First-principles data

With r2SCAN-L, we obtain for an atomically thin sheet of Pd5BiSe2 (I4/mmm, No. 139) (2 layers) a computed band-gap energy of 0.00 eV.

With TASK, we obtain for TaAlN2 (P3m1, No. 156) a computed band-gap energy of 0.00 eV.

With LDA, we obtain for W4O6I5Br3 (P1, No. 1) a computed band-gap energy of 0.00 eV.

With HSE06+D3(BJ), we obtain for an atomically thin sheet of Zr2TaSe6 (C2/m, No. 12) (1 layer) a computed band-gap energy of 0.00 eV.